Computed values

- GdVO4 (I41/amd), +1.5% biaxial strain in the (100) plane: DFT-r2SCAN (remark: doubtful) hole mass (harmonic mean over directions) 4.720 m_e
- Ge3SbO4F3 (P1), fixed Ge3PO4F3 cell: DFT-PBEsol hole mass (harmonic mean over directions) 3.417 m_e
- CB4Cl6O (R3m), at p = 0.5 GPa: optB88-vdW (remark: doubtful) hole mass (harmonic mean over directions) 6.403 m_e
- AgSbS16F6 (C2/c), at p = 1.5 GPa: r²SCAN+D3(BJ) hole mass (harmonic mean over directions) 2.382 m_e
- BaCaPBr (R-3m): LAK (remark: doubtful) hole mass (harmonic mean over directions) 8.658 m_e
- TiSnZrS3Se3 (R3): r²SCAN+D3(BJ) hole mass (harmonic mean over directions) 0.325 m_e
- BaSnZrTiO6 (P4mm), -2.25% biaxial strain in the (001) plane: DFT-PBEsol hole mass (harmonic mean over directions) 0.681 m_e, energy relative to the unstrained cell 6.279 meV/atom, mean in-plane stress, positive in tension -3.335 GPa
- Y2SeO6 (I-42m), (110)-plane biaxial strain: -3%, cell clamped out of plane: DFT-r2SCAN (remark: doubtful) hole mass (harmonic mean over directions) 1.754 m_e
- RbLiHgSe2 (I-4m2): DFT-PBEsol hole mass (harmonic mean over directions) 0.256 m_e
- Cs2InH5 (P4/mmm), +2% [110] uniaxial strain, lateral dimensions fixed: DFT-r2SCAN hole mass (harmonic mean over directions) 0.839 m_e, energy relative to the unstrained cell 0.363 meV/atom, uniaxial stress, positive in tension 0.417 GPa
- La2AlLuO6 (Pm), -1% uniaxial strain along [001]: DFT-PBEsol (remark: doubtful) hole mass (harmonic mean over directions) 2.000 m_e
- SrB2PtO6 (R-3), (0001)-plane biaxial strain: -3.6%, cell clamped out of plane: DFT (LDA) hole mass (harmonic mean over directions) 1.748 m_e, energy relative to the unstrained cell 37.37 meV/atom, mean in-plane stress, positive in tension -16.20 GPa